Calculated properties

a ferroelectric o-phase (Pca21) Hf0.5Zr0.5O2 (001) layer between two grounded O-terminated RuO2 (100) contacts (8 cation planes thick, ordered alloy, rutile RuO2 strained to fit the film, abrupt single-domain model, polarization counted from cubic fluorite, with 1/2 O added and 1/2 H added for each outermost cation at its top interface, polarized toward the top interface, at the interface that the polarization points toward) was studied in r2SCAN+rVV10 (remark: not checked against measurements; the film reconstructed here), where its areal density of contacts from the film's Zr to the electrode's O equals 6.3 per nm², its shortest length of contacts from the film's Zr to the electrode's O equals 2.16 Å, its mean length of contacts from the film's Zr to the electrode's O equals 2.31 Å, its areal density of contacts from the film's Zr to the electrode's Ru equals 7.6 per nm², its shortest length of contacts from the film's Zr to the electrode's Ru equals 3.04 Å and its mean length of contacts from the film's Zr to the electrode's Ru equals 3.34 Å.